First-principles data

| crystal | symmetry | case | method | remark | specific surface energy [J m⁻²] |
|---|---|---|---|---|---|
| NaPb₁₄GdTe₂₄(121̄) surface | P1, no. 1 | - | r2SCAN | - | 0.2 |
| Ta3NbSi2 | Cmmm | (100) surface | PBEsol | - | 2.9 |
| BaCu3Al2 | Cmmm | (131) surface | r2SCAN | perhaps lowered by a distortion | 0.8 |
| Ti₄Ta₅W₄Al₃(100) surface | Fm3̄m, no. 225 | - | PBEsol | - | 2.5 |
| Pt2Bi3 | R-3 | (11-23) surface | r2SCAN | - | 0.7 |
| Co₄Ge₃As(010) surface | Pmn2₁, no. 31 | - | r2SCAN | - | 1.9 |
| B4As3P | I-42m | (114) surface | r2SCAN | may be polar | 1.9 |
| PbIn16Se7S16 | Cm | (20-1) surface | r2SCAN | may be polar | 0.3 |
| ZnIn2Se4 | I-4 | (101) surface | r2SCAN+rVV10 | may be polar | 0.6 |
| Sc₅Zr₅N₄(101̄2) surface | P3̄m1, no. 164 | - | r2SCAN | - | 1.7 |
| Zn₃BeTe₄(110) surface | P4̄3m, no. 215 | - | r2SCAN+rVV10 | - | 0.5 |
| Ge₇Si(100) surface | P4̄3m, no. 215 | - | r2SCAN | - | 1.2 |
| Be₄TeSe₃(100) surface | Pmm2, no. 25 | - | r2SCAN+rVV10 | - | 0.6 |
| K₇La₅H₂O₁₀(0001) surface | R3̄m, no. 166 | - | r2SCAN | - | 0.6 |
| LiZnAlAs2 | P-4m2 | (111) surface | r2SCAN | - | 0.7 |
| Rb₄Li₄Cu₂Ga₂Se₅S₃(241) surface | C2, no. 5 | - | r2SCAN | may be polar | 0.3 |
| Mg₃Hf₄Co₄Cu₃Sb₇(172) surface | Imm2, no. 44 | no spin | r2SCAN | may be polar | 1.4 |
| Cd₆Si₂As₅Cl₅(201̄) surface | C2, no. 5 | - | r2SCAN | - | 0.3 |
| NbP(101̄2) surface | P6₃/mmc, no. 194 | - | r2SCAN | - | 1.1 |
| Th2Te3Se | P21/m | (101) surface | r2SCAN+rVV10 | - | 0.7 |
| SnTe₃(001) surface | P4/mmm, no. 123 | - | r2SCAN+rVV10 | - | 0.3 |
| YTh₂N₂(0001) surface | P3̄m1, no. 164 | - | r2SCAN | - | 0.9 |
| Sr₁₀Ca₂Ga₄Al₁₀O₃₂Te(121) surface | I4̄, no. 82 | - | r2SCAN | may be polar | 1.1 |
| monoclinic BaBiO₃(311̄) surface | C2/m, no. 12 | - | r2SCAN+rVV10 | - | 0.8 |